| crystal | system | method | remark | log10 k_fwd (k_fwd in s⁻¹, adsorbed reactant) at 250 °C |
|---|---|---|---|---|
| amorphous Al2O3 film surface with an areal OH density of 7.2/nm² | reaction O-[C4H12NSi]* + AlMe3 → O-AlMe2* + [C4H12NSi]Me (AlMe3 = trimethylaluminium) at a full inhibitor layer of bis(dimethylamino)dimethylsilane (bound by SiMe2(NMe2)2 + H* → SiC4H12N* + C2H7N; 1.8 per nm²), less one molecule per cell,, 1.11 nm² cell, gas at 10 Pa | transition-state theory on rev-vdW-DF2//r²SCAN+rVV10 | not checked against measurements; from a constrained structure, not a true saddle; one patch of a glass that a learned potential made; other bonds change too; the slab has a lower form; with estimated vibrations | 0.1 |
| amorphous HfO2 film surface with an areal OH density of 6.7/nm² | reaction O-H* + HfCp2Cl2 → O-Hf(C5H5)Cl2* + CpH (HfCp2Cl2 = dichlorobis(cyclopentadienyl)hafnium) at a full inhibitor layer of (dimethylamino)trimethylsilane (bound by SiMe3(NMe2) + H* → SiC3H9* + C2H7N; 2.5 per nm²), less one molecule per cell,, 1.19 nm² cell, gas at 10 Pa | transition-state theory on HSE06-D3(BJ)//r²SCAN+rVV10 | not checked against measurements; from a constrained structure, not a true saddle; one patch of a glass that a learned potential made; with estimated vibrations | -13.1 |